DFT results

According to DFT-PBEsol, a neutral Co-site vacancy (V_Co) in CoNbP (space group P31m, No. 157) (calculated in a cell of 27 atoms) has a density of states within about 0.4 eV of the Fermi energy of 0.799 states/eV per atom.

According to DFT (LDA), a (110) slab of GaZnScCa (space group F4̄3m, No. 216) (thickness t = 9.7 Å) has an E_vac − EF of 2.64 eV.

According to PBEsol+DMFT, Ir₈Mn (space group I4/mmm, No. 139) has a largest local d moment surviving at long times in the paramagnet of 1.295 Bohr magnetons and a largest instantaneous d-electron local moment of 2.456 Bohr magnetons.

According to DFT-HSE06, a neutral O-site vacancy (V_O) (site 3 of 3) in GeAl₂O₄ (space group Ama2, No. 40) (calculated in a cell of 42 atoms) has a mean radial shift ⟨Δr⟩ of the defect's first neighbours (negative if inward) of -0.135 Å and a largest host-atom relaxation distance of 0.149 Å.

According to BEEF-vdW, face-centered cubic Pt has a density of states within about 0.2 eV of the Fermi energy of 1.970 states/eV per atom and a mean Fermi speed of 3.831 10⁵ m/s.

At the DFT-PBEsol level, a (001) slab of Pd₈NbTi₂ (space group C2/m, No. 12) (thickness t = 18.0 Å) shows a density of states within about 0.2 eV of the Fermi energy of 0.575 states/eV per atom.

At the DFT-r2SCAN level, neutral C at an interstitial site (Cᵢ) in AlCu₆Mg (space group P6̄m2, No. 187) (calculated in a cell of 24 atoms) shows a largest host-atom relaxation distance of 0.253 Å.

According to r²SCAN+D3(BJ), an ultrathin sheet of TiHf₂Se₂Te₄ (space group C2/m, No. 12) (2-layer) has a density of states within about 0.2 eV of the Fermi energy of 0.211 states/eV per atom.

At the DFT-PBEsol level, Bi₂ZrHf₃P₂ (space group P3m1, No. 156) shows an incompressibility of 121 GPa.

According to rev-vdW-DF2, N incorporated on the B sublattice (N_B) in Rh₅Mg₂B₄ (space group Fmmm, No. 69) (with 25% nitrogen) has a density of states within about 0.4 eV of the Fermi energy of 0.343 states/eV per atom.

At the MS0 level, a (101̄0) slab of Al₃IrNb₂ (space group P6₃/mmc, No. 194) (thickness t = 8.9 Å) shows a density of states within about 0.2 eV of the Fermi energy of 0.459 states/eV per atom.

According to SOGGA, Nb incorporated on the Zr sublattice (Nb_Zr) (site 3 of 3) in Ti₃Zr₅N₈ (space group P4/mmm, No. 123) (with 10% niobium) has a density of states within about 0.4 eV of the Fermi energy of 0.403 states/eV per atom.

At the DFT-PBEsol level, Ag substituting for Hf in HfGeO4 (space group C2/c) (1 in 4) (remark: doubtful: it relaxed to a cell whose proportions differ from the given one's by over 8%) shows a ΔE_sub of 13.63 eV.

According to DFT-PBEsol, a (110) slab of β-Co (thickness t = 3.7 Å) has a mean nearest-neighbour (NN) spacing of 2.300 Å, a height difference between the highest and lowest nuclei in the film of 2.250 Å and a shortest nearest-neighbor distance of 2.250 Å.

At the LAK level, Co incorporated on the In sublattice (Co_In) (site 1 of 2) in InSb (space group Cmcm, No. 63) (with 16.7% cobalt) (remark: doubtful: the cells may differ in a second way, such as a distortion that only some of them made, so their differences needn't come from the stated change) shows a density of states within about 0.4 eV of the Fermi energy of 0.443 states/eV per atom.

At the DFT-HSE06 level, a (101̄1) slab of Al₇La₆ (space group R3̄m, No. 166) (thickness t = 14.9 Å) shows a density of states within about 0.2 eV of the Fermi energy of 0.663 states/eV per atom.